(1̄11)-oriented monoclinic HfO₂ after surface hydroxylation (2.3 × 10¹⁴ terminal and 2.3 × 10¹⁴ bridging OH groups/cm²), C atom (in C12H29N3Ta; bonded to 3 H and C; one of 7 alike) of the adsorbed product of the step O-H* + Ta(NtBu)(NEt2)3 → O-Ta(NtBu)(NEt2)2* + HNEt2, coverage 0.76 per nm²
functional: r2SCAN ΔSCF on r2SCAN+rVV10 geometries
remark: its lab check passed, but had no case like this; the product may have lower forms
core-level C 1s binding energy (from the vacuum level of the adsorbate-free surface, calibrated to one measured line): 289.91 eV